Simulation summary

SrAgAsO4 [Cmcm] by r2SCAN + SOC → SOC-induced valence-band spin splitting 0.00 meV, k-linear spin-splitting coefficient of the valence band 0.00 eV Å, SOC-induced conduction-band spin splitting 0.00 meV, k-linear conduction-band spin-splitting coefficient 0.00 eV Å